Calculated properties

When neutral Br on the Cl site in a sheet of Bi₂O₂ClBr (supercell of 24 atoms at an in-plane biaxial strain of -2%) is calculated with HSE06, the calculated maximum gap around the Fermi energy is 3.675 eV and the calculated gap between the highest occupied and lowest unoccupied levels is 3.675 eV. We ran HSE06 on Li₂SiTeO₆ in R3 and found that its calculated maximum gap around the Fermi energy is 5.561 eV and its calculated gap between the highest occupied and lowest unoccupied levels is 5.561 eV. We ran SCAN+rVV10 on Ba2SrCaO4 in P2/m and found that its calculated maximum gap around the Fermi energy is 2.726 eV and its calculated gap between the highest occupied and lowest unoccupied levels is 2.726 eV. When YWN₃ in R3c is calculated with HSE06, the calculated maximum gap around the Fermi energy is 2.509 eV and the calculated gap between the highest occupied and lowest unoccupied levels is 2.509 eV.